1. CaP [P-62m], Ge on P's site, site 4h at 1/3 2/3 0.2: r2SCAN with HSE06 band edges ZPL (h⁺ capture at q = -1) 0.53 eV, lattice relaxation energy for hole capture by the -1 charge state 0.22 eV, average vibrational quantum for hole capture by a center of charge -1 31 meV, lower bound on the electron–phonon coupling strength (Huang–Rhys S) for hole capture at defect charge -1 7.1, classical activation barrier to radiationless hole capture at a centre of charge -1 0.11 eV, photoluminescence peak energy for radiative recombination of a valence-band hole with the defect in charge state -1 0.31 eV